marcasite-type PtBi2, (110) face, 8.6 Å thick film by HISS+SOC => work function 4.30 eV
TaNbMo5P7 (P3m1, No. 156), neutral molybdenum vacancy (V_Mo) (site 2 of 5), supercell of 42 atoms by DFT-r2SCAN => density of states within about 0.4 eV of the Fermi level 0.398 states/eV per atom
Fe2Co3Ni2, film, in (100) orientation,, around 8 Å in thickness, indices relative to the ordered structure's axes by DFT-PBEsol => net magnetic moment 1.71 μB per atom
NiAl3 (Pnma), Cd substituting for Al (3-fold site), 1 in 24 by DFT-r2SCAN => substitution energy 1.10 eV
tetragonal double perovskite Sr2ZnWO6, potassium at the strontium position (K_Sr), substituted fraction x = 1/6 by DFT-r2SCAN (remark: doubtful) => net spin moment of the cell 0.182 μB, largest spin moment on one atom 0.031 μB
Hf4Sb2AsP (P-3m1, No. 164), (11-20) face, 7.6 Å thick film by DFT-HSE06 => work function 4.12 eV
In6N5As (P31m, No. 157), neutral indium vacancy (V_In) (site 3 of 3), supercell of 36 atoms by DFT-HSE06 => calculated widest gap near the Fermi level 0.258 eV, calculated gap between filled and empty levels 0.000 eV
MnNi2Zn (P4/mmm, No. 123), neutral nickel vacancy (V_Ni), 32-atom cell, μi = μi(pure element) by PET-OMat-S (machine-learned potential) (remark: doubtful: it relaxed to a cell whose proportions differ from the given one's by over 8%) => formation energy 1.46 eV